Simulation summary

InPd₂Pu₂ (100) surface (space group P4/mbm), 3.7 Å film
functional: PBEsol+SOC
remark: not the ground state
computed bandgap: 0.00 eV

Hf2NbC3 (space group I4/mmm)
functional: PET-OMAD-S (machine-learned potential)
atomic volume: 11.8 A^3/atom

3R β-CCuNS, Fe atom occupying a Cu lattice site, 1 in 8
functional: r2SCAN+rVV10
substitution energy E_sub: 0.64 eV

Ni₂Ti₃Zn (space group P4/mmm)
functional: r²SCAN
remark: doubtful: the k-mesh, or the interpolation on it, may be too coarse
unit-cell parameter a: 3.052 angstrom
c-axis length: 9.012 angstrom

lanthanum tantalate (001) surface (space group I4₁/a), 5.7 Å film
functional: r²SCAN
electron affinity: 2.10 eV

Fe₃Ge (311) surface (space group Pm3̄m), 4.3 Å film
functional: GGA-PBEsol
remark: doubtful: the cells may differ in a second way, such as a distortion that only some of them made, so their differences needn't come from the stated change
DOS near EF (about ±0.2 eV): 0.798 states/eV per atom
spin polarisation of the electronic states near the Fermi level: -22.33 %
highest spin magnetic moment among all atomic sites: 2.539 μB

ordered InAs₀.₄Sb₀.₆ (100) surface (space group C2/m), 11.9 Å film
functional: GGA-PBEsol
remark: doubtful: the cells may differ in a second way, such as a distortion that only some of them made, so their differences needn't come from the stated change
surface energy: 0.56 J/m2

Zr5Si3N (space group P63/mcm), Nb substituting for Zr (8-fold site), 1 in 20
functional: vdW-DF3-opt1
DOS near EF (about ±0.4 eV): 0.417 states/eV per atom

MnW₄ (100) surface (space group I4/m), 10.3 Å film
functional: HSE06
remark: doubtful: it includes the strain energy of another functional's geometry
surface energy: 3.21 J/m2

cadmium germanium nitride (110) surface (space group I4̄2d), 8.6 Å film
functional: r2SCAN+D3(BJ)
electron affinity: 4.53 eV

ZnCd2Hg2Se2Te3 (space group Cm)
functional: AM05
remark: doubtful: it includes the strain energy of another functional's geometry
formation energy referenced to the Cm phases of Cd₃Hg₂Se₂Te₃ and Zn₃Hg₂Se₂Te₃: 2.132 meV atom⁻¹

Na3WO4Cl (space group P4/nmm), S substituting for O, 1 in 16
functional: WC
remark: doubtful: it includes the strain energy of another functional's geometry
substitution energy E_sub: 2.70 eV

Fr₂Te₂Zn (space group C2/c), As atom occupying a Te lattice site, 1 in 12
functional: LDA
remark: doubtful: it includes the strain energy of another functional's geometry
substitution energy E_sub: 1.95 eV

ordered LiHf₁.₅Zr₀.₅N₃ (space group Cm)
functional: PET-OMat-S (machine-learned potential)
isotropic shear modulus μ (Hill approximation): 72.67 GPa
E_Hill: 183.7 GPa
highest Γ-point phonon frequency of the simulation cell: 678.0 cm⁻¹
formation energy referenced to the P3̄m1 phases of LiHf₂N₃ and LiZr₂N₃: 1.000 meV atom⁻¹
Poisson's ratio (Voigt–Reuss–Hill average): 0.264
speed of sound (longitudinal, polycrystalline): 5.143 km s⁻¹

PdTe₆V₂ (space group C2/m)
functional: rVV10
atomic volume: 26.6 A^3/atom

Ba2LaRuO6 (space group R-3), F substituting for O, 1 in 18
functional: optB88-vdW
remark: not the ground state
net spin magnetization integrated over the cell: 8 μB
highest spin magnetic moment among all atomic sites: 1.780 μB

CsCl-type AlOs (110) surface, 12.7 Å film
functional: optB88-vdW
DOS near EF (about ±0.2 eV): 0.895 states/eV per atom

L12 Co₃V, W atom occupying a Co lattice site, 1 in 24
functional: HSE06
substitution energy E_sub: 0.83 eV

B₃Ir (space group P6̄m2), neutral B vacancy (4-fold site), 72-atom cell
functional: vdW-DF-cx
DOS near EF (about ±0.4 eV): 0.446 states/eV per atom

Cu₂LuSi₂ (space group I4/mmm), neutral Si vacancy, 25-atom cell
functional: r²SCAN
DOS near EF (about ±0.4 eV): 0.277 states/eV per atom

CuGe₂La₂Pd (112̄0) surface (space group P6̄m2), 8.6 Å film
functional: r2SCAN+SOC
DOS near EF (about ±0.2 eV): 0.802 states/eV per atom

Ba₆CaMg (space group I4/mmm)
functional: HSE06
remark: doubtful: it includes the strain energy of another functional's geometry
heat of formation: 0.06 eV/atom

ordered GeS₀.₅Se₀.₂₅Te₀.₂₅ (space group R3m), neutral S-on-Se antisite defect, 32-atom cell, from the pure elements
functional: PET-MAD-S 1.6 (machine-learned potential)
E_f: -0.02 eV

ordered Cd₀.₅Hg₀.₅S (space group R3̄m)
functional: SG4
atomic volume: 26.1 A^3/atom